Simulation summary

Formula & Symmetry & System & Method & Remark & Result \\
\hline
platinum disulphide & R-3m, rhombohedral & As replacing S & HSE06 & - & E(0/-1) - E_VBM 0.76 eV; E_CBM - E(0/-1) 1.32 eV \\
Hf7Ca2O16 & R-3, rhombohedral & O self-interstitial & r2SCAN with HSE06 band edges & - & E(+2/+1) - E_VBM 0.38 eV \\
Cd2GeSiAs4 & I-4, tetragonal & vacancy on the Ge sublattice & HSE06 & further charges may be stable & E(+2/0) - E_VBM 0.25 eV; E_CBM - E(+2/0) 0.76 eV \\
VTl3Se4 & I-43m, cubic & Br replacing Se & HSE06 & further charges may be stable & E(0/-1) - E_VBM 1.26 eV; E_CBM - E(0/-1) 1.05 eV \\
SnBiSbO6 & P-31c, trigonal & Al replacing Sn & r2SCAN with HSE06 band edges & further charges may be stable & E(0/-1) - E_VBM 0.19 eV \\
a-SiN (atomic ratio Si:N = 42.9:57.1) & - & Cd replacing Si, site-averaged & r2SCAN & the same calculation in HSE06 failed its lab check in oxides; a learned potential made the glass & E(-1/-2) - E_VBM 0.65 eV \\
MgZrN2 & R-3m & O on N's site & r2SCAN with HSE06 band edges & further charges may be stable & E(+1/0) - E_VBM 2.04 eV \\
Sb2AsS2 & C2/m, monoclinic & vacancy on the S sublattice, 4i site at (0.4, 0, 0.07) & HSE06 & further charges may be stable & E(+2/0) - E_VBM 0.01 eV; E_CBM - E(+2/0) 0.63 eV \\